First-principles data

| Compound | Symmetry | System | Method | Result |
|---|---|---|---|---|
| cubic La3AlC | Pm-3m, No. 221 | compare: mixture | LDA against the same mixture | ΔE_LDA vs. competing-phase mixture 90 meV atom⁻¹ |
| tetragonal Mn6Ti2N7 | P4/mmm, No. 123 | - | DFT-r2SCAN | ΔE_f -0.93 eV atom⁻¹ |
| rhombohedral AlSiSe | R-3m, No. 166 | - | DFT-HSE06 | calculated min. direct gap 2.35 eV; calculated E_g (with SOC) 1.75 eV |
| trigonal NiCuAl3 (11-20) | P-3m1, No. 164 | - | the study of adsorption in HSE06 (starting from r2SCAN's structures) | energy of hydrogen adsorption with the Heyd–Scuseria–Ernzerhof (HSE06) functional -0.43 eV |